Computed values

We ran r2SCAN on HSE06 geometries on gold on a lattice site neighboring a lithium interstitial defect in Si (elemental silicon) (charge -1, spin 1/2, about C1 symmetry, nucleus: Si with 3 Si at 2.34 to 2.37 Å, 1 Au at 2.44 Å and 1 Li at 2.71 Å, with the most spin) (remark: the isotropic part lacks core polarization) and found that its A_iso(²⁹Si) is -172 MHz and its anisotropic ²⁹Si hyperfine constant b (A∥ = a + 2b) is -28.6 MHz.
We ran DD-PBE0 on HSE06 geometries on a sulfur-on-carbon substitution neighboring a vacant carbon site in 4H-carborundum (4H polytype, charge +1, spin 1/2, on the hexagonal site of C and the quasi-cubic site of C, about Cs symmetry, nucleus: Si with 4 C at 1.87 to 1.90 Å, 3.07 Å from the atom with the most spin, mean of 2 alike) (remark: rough, as it's sensitive to the k-mesh; the isotropic part lacks core polarization) and found that its A_iso(²⁹Si) is -5.88 MHz and its anisotropic ²⁹Si hyperfine constant b (A∥ = a + 2b) is -2.51 MHz.
When a technetium-on-silicon substitution in zinc blende SiGe (space group F-43m, cubic) (an ordered alloy, charge 0, spin 1/2, about D2d symmetry, nucleus: Si with 4 Ge at 2.40 to 2.41 Å, 3.93 Å from the atom with the most spin, mean of 4 alike) is calculated with PBEsol on HSE06 geometries (remark: another electronic state than HSE06's; not a gapped ground state in this method; the isotropic part lacks core polarization), the A_iso(²⁹Si) is -9.39 MHz and the anisotropic ²⁹Si hyperfine constant b (A∥ = a + 2b) is -1.01 MHz.